First-principles data

* Ba2TiSnO6 (Amm2), +1% uniaxial deformation along [001]: DFT (r2SCAN) mean electron mass 0.45 electron masses
* InNO4 (P3221), -2% uniaxial deformation along [11-20]: DFT (PBE) mean electron mass 0.33 electron masses
* RbYS2 (R-3m): GLLB-SC mean electron mass 0.62 electron masses
* Sr2TiSnO6 (P4/mmm): DFT (PBEsol) (remark: doubtful) mean electron mass 1.80 electron masses
* Al3P2As (P3m1): revPBE+D3(BJ) mean electron mass 0.32 electron masses
* Mo2SSe2Te (P3m1), +1% biaxial strain in the (0001) plane: rev-vdW-DF2 mean electron mass 0.66 electron masses
* wurtzite cadmium telluride: DFT (r2SCAN) mean electron mass 0.09 electron masses [experiment: CdTe (zincblende, F-43m): electron mass 0.096 m_e (298 K)]
* ordered WSe1.25Te0.75 (P3m1), -1% uniaxial deformation along [1-100]: RPBE (remark: doubtful) mean electron mass 0.46 electron masses
* Cd2MgSe3 (P3m1), +1.5% uniaxial strain along [1-100]: DFT (PBEsol) mean electron mass 0.09 electron masses
* LiAgGeS3 (P21): DFT (r2SCAN) mean electron mass 0.38 electron masses
* Ba3HfSn2O9 (P-3m1): DFT (PBEsol) mean electron mass 0.29 electron masses
* zirconium germanate (P21/c): PBE+U mean electron mass 0.52 electron masses
* BaPbTiSnO6 (P4/nmm): TPSS (remark: doubtful) mean electron mass 0.48 electron masses
* NaHP2O6 (R32): PBE+D3(BJ) mean electron mass 0.29 electron masses
* CdZn2S3 (P3m1), +1.6% biaxial strain in the (0001) plane, other dimensions held: mBJ mean electron mass 0.28 electron masses
* Pb2CdAs2 (Cmc21), [100], [001] shear strain component = +1.5%: DFT (PBE) (remark: doubtful) mean electron mass 0.33 electron masses